{"formula": "orthorhombic cadmium zirconate (CdZrO3)", "sg": "Pnma", "xc": "DFT (r2SCAN)", "formation energy [eV/atom]": -2.7}